Simulation summary

formula & symmetry & theory & computed minimum direct energy gap [eV] \\
\hline
orthorhombic ordered AlAs$_{0.25}$P$_{0.75}$ & Amm2, #38 & DFT-HSE06 & 2.149 \\